r²SCAN run on wurtzite AlN [P63mc], O on N's site next to Y on Al's site, charge +1 (remark: such values missed their lab check) finished: initial-state N 1s core-level binding energy shift relative to the pristine crystal for an atom 2.7 Å from the defect center = 0.21 eV, initial-state ΔE_B(N 1s) w.r.t. perfect crystal (avg. of 2 atoms at r = 2.8 Å from defect center, lower-valued of 2 site types at this r) = 0.06 eV, initial-state N 1s core-level binding energy shift relative to the pristine crystal for an atom 2.8 Å from the defect center (higher value of 2 inequivalent site types at that distance) = 1.11 eV, N 1s ΔBE (initial state, defective minus perfect crystal, 2-atom average at 3.1 Å from the defect center) = 0.76 eV, N 1s ΔBE (initial state, defective minus perfect crystal, 2-atom average at 3.2 Å from the defect center) = 0.71 eV, N 1s ΔBE (initial state, defective minus perfect crystal, 2-atom average at 3.5 Å from the defect center) = 0.55 eV
r²SCAN run on beta-Si3N4, pair made of hafnium substituting for silicon and oxygen substituting for nitrogen (HfSi–ON), net charge -3, at the N lattice position having 3 Si atoms 1.73 to 1.74 Å away (remark: such values missed their lab check) finished: mean N 1s BE shift vs. defect-free bulk in the initial-state approximation (2 atoms 3.7 Å from the defect centre, higher-valued of 2 groups at this distance) = -1.36 eV, initial-state N 1s core-level binding energy shift relative to the pristine crystal for an atom 4.8 Å from the defect center = -2.84 eV